DFT results

- trizinc diantimonide (Pn-3m): optB88-vdW (remark: doubtful) density of states within about 0.2 eV of the Fermi energy 0.216 states/eV per atom
- As2Ga3P (P3m1): DFT (PBE) hole effective mass (harmonic mean over directions) 0.086 m₀
- β-tin selenide: HSE06@PBE (remark: doubtful) theoretical direct gap E_g,dir 1.349 eV [experiment: SnSe (Pnma): smallest direct gap 1.3 eV]
- HfS8Se2Sn4 (P3m1): r2SCAN meta-GGA (remark: doubtful: it includes the strain energy of another functional's geometry) formation energy from the elements -0.73 eV/atom
- HfTaC2 (P4/mmm): r2SCAN meta-GGA (remark: without LO-TO splitting) maximum zone-center phonon frequency (no LO-TO splitting) 638 cm⁻¹
- CCrNTi (R3m), +1% isotropic strain within the (0001) plane: DFT (PBEsol) (remark: not the ground state) cell length a 2.989 Å, lattice parameter c 14.08 Å, theoretical density 5.757 g/cc, mean nearest-neighbour distance 2.057 Å, min. N–1NN distance 2.091 Å, maximum first-shell N–neighbour separation r_max 2.105 Å
- ClHOTi (Pmm2), -0.8% isotropic strain within the (001) plane: DFT (PBEsol) net spin moment 0.24 μB per atom
- copper(II) sulfide, nanosheet, constrained to the FeS lattice: DFT (PBEsol) work function 6.17 eV